Simulation summary

r2SCAN+rVV10 gives CuBS₂(110) grown on MoSe₂(0001) a work of separation of 0.277 J/m^2, a minimum distance across the interface d_min of 3.34 Å and an interface dipole potential step ΔV of -0.0820 eV.
r2SCAN+rVV10 gives Fm-3m ScSb(100) on Pm-3m Sr3BiN(110) (remark: this method failed a lab check: work of separation) a work of separation of 0.651 J/m^2.
r2SCAN+rVV10 gives AuSn₄(001) grown on bcc W(110), lattice match 3 a work of separation of 2.72 J/m^2, a minimum distance across the interface d_min of 2.69 Å and a junction contact potential of -0.708 eV.
r2SCAN+rVV10 predicts that CuZn(110) bonded to Nb-terminated Nb₂AlC(0001) has a work of separation of 4.09 J/m^2, a Wad (capped at 2γ_metal) of 3.23 J/m^2, a contact angle (CA) of 0 ° and an interface spacing of 2.25 Å.